Simulation summary

With optB86b-vdW, we obtain for a 2 QL α-In₂Se₃ film (octahedral sides out, tetrahedral sides in) sheared from AcBbA BcCaB to AcBbA CaAbC stacking order (biaxial strain of -4%, stacking sequence read from the bottom up, capital letters denote anions) (remark: not checked against measurements; a layer's own planes slip at some shifts, so it may keep its form only by symmetry; sensitive to the choice of valence shells; a change to the β form may be easier than sliding) an E_barrier for interlayer sliding of 16.12 meV per unit cell and a sliding energy barrier per unit area of 1.233 meV Å⁻².